First-principles data

At the r2SCAN level, orthorhombic C1 O2 Sc3 (Immm) shows a K0 of 182 GPa.
At the r2SCAN level, a (001) slab of tetragonal Co1 Mn3 (P4/mmm) shows an E_surf of 1.87 J m⁻².
According to r2SCAN, Mo3Al2C (P4132) has a heat of formation of -0.20 eV per atom.
At the r2SCAN level, trigonal Al2 Ni2 Pt1 Si1 (P3̄m1) shows a density of 8.75 g/cm3, an energy relative to competing phases of 150 meV/atom, an atomization energy per atom of 5.10 eV per atom and a total density of states (TDOS) at EF of 0.29 per eV per atom.
At the HSE06 level, Rb3Ca2Br7 (I4/mmm) shows a calculated direct band gap of 5.55 eV.
At the r2SCAN+rVV10 level, a (010) slab of orthorhombic ordered Mg₀.₅Zn₀.₅Se (Pmn2₁) shows an ionization potential (IP) of 6.44 eV.
At the r2SCAN level, tetragonal Ca1 Mg1 S2 (I4₁/amd) shows a density of 2.60 g/cm3 and an atomization energy per atom of 4.45 eV per atom.
At the r2SCAN+rVV10 level, monoclinic Cu1 Ga1 S1 Te1 (Cc) shows a density of 5.44 g/cm3, an energy relative to competing phases of 38 meV/atom and an atomization energy per atom of 3.65 eV per atom.